Within hybrid DFT (HSE06), CdCuGeO₄ in No. 91 is found to have a computed band gap of 2.73 eV. Within G0W0 with spin-orbit coupling, InLi₆N₃ in No. 62 is found to have a computed band gap of 2.97 eV.